DFT results

orthorhombic TaMoAuAl5 [Pmm2, orthorhombic], +0.5% biaxial strain in the (100) plane / TM / density of states N(E) averaged over approximately EF ± 0.2 eV: 0.297 states/eV per atom
hexagonal WHfS4 [P-6m2, hexagonal], on the lattice of WMoS4 / TASK / density of states N(E) averaged over approximately EF ± 0.2 eV: 0.115 states/eV per atom